Calculations on the band of the twist of CH2 bonded to C and N (mixed with the wag of CH2 bonded to C and N; the higher in wavenumber of 2 such; 2 modes per cell) at the reacting site after the step O-H* + Hf(NEtMe)4 → O-Hf(NEtMe)3* + HNEtMe on α-cristobalite SiO2(101) surface with 4.9 single silanol groups per nm² (1.6 nm² cell) with r²SCAN+rVV10 (remark: the product may have lower forms) yield an assigned motion's contribution to the vibrational band of 54 %.